Computed values

Calculations on a surface Ni atom (bonded to H, 6 Al and 4 Ni, and to Si of the adsorbate; level with the adsorbate-free surface's top heavy atom; one of 2 alike) beside intact adsorbed Si2H6 on bare NiAl(110) surface (1.08 nm⁻² coverage) with PBEsol ΔSCF on r2SCAN+rVV10 geometries (remark: its lab check passed, but had no case like this; partly dissociated, with a bond stretched by over 18%) yield a Ni 2p3/2 core-electron binding energy (CEBE) from E$_{F}$ on a scale anchored to one measured line of 853.20 eV and a Ni 2p3/2 core-level shift with respect to the substrate line of 0.33 eV.

With RPBE ΔSCF on r2SCAN+rVV10 geometries, we obtain for a surface Ni atom (bonded to 4 Si, and to Cl of the adsorbate; 0.2 Å above the adsorbate-free surface's top heavy atom; one of 2 alike) beside reacted MoOCl4 (split into Cl3MoO (on Ni and Si) and Cl (on Si)) on bare NiSi (010) substrate (Pnma axes, b < a, c) (0.89 nm⁻² coverage) (remark: its lab check passed, but had no case like this; the thin slab distorts; the surface is metastable, as it has a lower form; its calibration, in a metal, may not carry over; other products may be lower) a Ni 2p3/2 core-electron binding energy (CEBE) from E$_{F}$ on a scale anchored to one measured line of 852.80 eV.